When a Si dopant on a Zr site (Si_Zr) in m-zirconia (charge +1, spin 1/2, about C1 symmetry, nucleus: Zr with 7 O at 2.04 to 2.30 Å, 3.51 Å from the atom with the most spin) is calculated with DD-PBE0 on HSE06 geometries (remark: the isotropic part lacks core polarization), the ⁹¹Zr anisotropic hyperfine coupling constant b (A∥ = a + 2b) is -0.34 MHz.
When a C dopant on an O site (C_O) in HZO [#7] (polar orthorhombic phase, Hf and Zr in alternate (001) planes, charge +1, spin 1/2, on the O site with 2 Hf and 2 Zr at a mean 2.19 Å, about C1 symmetry, nucleus: Zr with 7 O at 2.04 to 2.27 Å, 4.52 Å from the atom with the most spin) is calculated with DD-PBE0 on HSE06 geometries (remark: this charge is never the stable one; the isotropic part lacks core polarization), the ⁹¹Zr anisotropic hyperfine coupling constant b (A∥ = a + 2b) is -1.10 MHz.